## GeSi$_3$ (I$\bar{4}$2d), (110)-oriented surface, slab thickness 7.8 Å, H-passivated
DFT (r2SCAN) results
valence band maximum below the vacuum level: 4.8 eV